DFT results

Zr4GeC2S(11-20) in P-6m2, no. 187 (thickness t = 5.0 Å) was studied in HSE06 (remark: doubtful: it includes the strain energy of another functional's geometry), where its surface energy σ equals 2.21 J m-2.
Within r²SCAN+SOC, a neutral Mg vacancy in Mg2La3Al7 in R-3m (48-atom cell) is found to have a density of states within about 0.4 eV of the Fermi energy of 0.398 states/eV per atom.
Within r²SCAN+SOC, Pb_Ga in Cu7GaSi2 in I4/mmm, no. 139 (1 out of 5) is found to have a density of states within about 0.4 eV of the Fermi energy of 0.291 states/eV per atom.
Hf5NbIn2 in I4/mmm, no. 139 was studied in PBEsol (remark: without LO-TO splitting), where its highest Γ-point phonon frequency equals 173 1/cm.
Within rev-vdW-DF2, MoP2 in Cmc2_1, no. 36 is found to have a density of states within about 0.4 eV of the Fermi energy of 0.179 states/eV per atom.
Nb2WCN2 in P-6m2, no. 187 was studied in LDA, where its density of states within about 0.4 eV of the Fermi energy equals 0.260 states/eV per atom.
Cs2CaCd2S4 in C2/m, no. 12 was studied in PET-OMAD-S (machine-learned potential), where its min. optical phonon freq. at Γ (imag. as negative) equals 41.86 1/cm.
Within WC, V6Mo2Mn(010) in C2/m, no. 12 (thickness t = 8.5 Å) (remark: doubtful: it includes the strain energy of another functional's geometry) is found to have a surface energy σ of 3.01 J m-2.
NdTeCl in P4/nmm, no. 129 was studied in SCAN+rVV10, where its maximum site-projected spin moment equals 2.728 μ_B.
Mo_V⁰ in VMo2 in Cmcm, no. 63 (periodic cell with 36 atoms) was studied in r²SCAN+SOC, where its density of states within about 0.4 eV of the Fermi energy equals 0.552 states/eV per atom.
Within HISS, Fe4Pt4Ni(100) in I4/mmm, no. 139 (thickness t = 12.1 Å) is found to have a calculated bandgap energy of 0.00 eV.
Pb4Cd2S3Se3(010) in C2/m, no. 12 (thickness t = 18.5 Å) was studied in r2SCAN, where its mean NN distance equals 2.799 Å, its height difference between the highest and lowest nuclei in the film equals 16.48 Å and its shortest interatomic distance equals 2.570 Å.
Au substituting for Ir in HfIrCu4 in F-43m (1 in 4) was studied in r2SCAN, where its substitution energy E_sub equals -0.14 eV.
PdAu2In in I-4m2 was studied in r2SCAN, where its length of lattice vector a equals 4.143 Å, its lattice constant c equals 8.138 Å, its calculated density equals 14.62 g/cm^3, its mean NN distance equals 2.904 Å and its shortest interatomic distance equals 2.904 Å.
Within PBEsol, the (10-10) surface of Y4PdAg2Ga in R-3m (4.3 Å film) is found to have a surface energy σ of 1.26 J m-2.
Within GFN1-xTB (tight binding), NbW3S6Se2 in Imm2, no. 44 is found to have a density of states within about 0.4 eV of the Fermi energy of 0.509 states/eV per atom.
Se_Cl in Ag2ZnCl4 in I-4, no. 82 (12.5% Se substitution) was studied in TASK (remark: doubtful: the cells may differ in a second way, such as a distortion that only some of them made, so their differences needn't come from the stated change), where its maximum site-projected spin moment equals 0.465 μ_B.
In2S3 in I4_1/amd, no. 141 was studied in r²SCAN+rVV10, where its heat of formation equals -0.84 eV per atom. When it is measured, the formation enthalpy is -355.6 kJ/mol (298 K).
P_Cd⁰ in LaAgCdP2 in P3m1, no. 156 (periodic cell with 30 atoms) was studied in r2SCAN, where its avg. 1NN radial relaxation around the defect (+ outward, − inward) equals -0.038 Å and its maximum change in position of a host atom equals 0.090 Å.
Within PET-OMAD-S (machine-learned potential), Ta substituting for Nb in NbPt5Pd2 in I4/mmm (1 in 5) is found to have a substitution energy E_sub of -0.31 eV.
Within PET-OMat-S (machine-learned potential), Ti4Pd4Au3 in I4/mmm, no. 139 is found to have an elastic constant C44 of 64.71 GPa and a Voigt-Reuss-Hill Poisson ratio ν_VRH of 0.367.
Np2Pd2In(100) in P4/mbm, no. 127 (thickness t = 3.8 Å) was studied in PBEsol+SOC (remark: not the ground state), where its surface energy σ equals 1.52 J m-2.
Within HSE06, BaIrSO in P2_1/m, no. 11 (remark: doubtful: it includes the strain energy of another functional's geometry) is found to have a heat of formation of -1.37 eV per atom.
Pt_Ni (11-fold site) in Ni5Si2 in P2/m, no. 10 (1 out of 20) was studied in HISS, where its density of states within about 0.4 eV of the Fermi energy equals 0.266 states/eV per atom.